First-principles data

We ran HSE on AsMg$_{2}$N$_{3}$ (Cmc2$_{1}$, #36) and found that its calculated lowest direct bandgap is 4.280 eV. When LiNb$_{13}$O$_{33}$ (C2/m, #12) (under +2.25% shear between [100] and [010]) is calculated with HISS (remark: doubtful: the cells may differ in a second way, such as a distortion that only some of them made, so their differences needn't come from the stated change), the calculated lowest direct bandgap is 4.468 eV and the hole effective mass m$_{h}$* harmonically averaged over directions is 6.750 m₀. When CaPbC2O6 (R-3) is calculated with SCAN, the calculated lowest direct bandgap is 4.692 eV. When Ag3AsS4 (Pmn21) (at 0.5 GPa) is calculated with HSE, the calculated lowest direct bandgap is 1.734 eV. When C$_{2}$H$_{6}$O$_{6}$ (P2$_{1}$/c, #14) is calculated with vdW-DF-cx (remark: doubtful: it relaxed to a cell whose proportions differ from the given one's by over 8%), the calculated lowest direct bandgap is 3.611 eV. When N$_{6}$Sb$_{4}$Se (Pnnm, #58) is calculated with TPSSh, the calculated lowest direct bandgap is 0.946 eV. When Lu$_{2}$S$_{3}$ (R$\bar{3}$m, #166) is calculated with HSE06+D3, the calculated lowest direct bandgap is 3.585 eV and the hole effective mass m$_{h}$* harmonically averaged over directions is 0.772 m₀. When Na$_{3}$Nb$_{2}$S$_{11}$ (C2/c, #15) is calculated with GGA-PBEsol, the calculated lowest direct bandgap is 1.301 eV.